B$_{2}$NSb (space group I-42d) by AFQMC -> cohesive energy E$_{c}$ 4.571 eV per atom
Hg$_{5}$Zn$_{2}$Se$_{7}$ (space group I-4m2) by DFT (PBEsol) -> isotropic shear modulus μ (Hill approximation) 17.06 GPa, aggregate Young's modulus Y (VRH) 46.37 GPa, single-crystal elastic constant C11 81.69 GPa, single-crystal elastic constant C12 33.17 GPa, single-crystal elastic constant C13 48.69 GPa, single-crystal elastic constant C33 69.35 GPa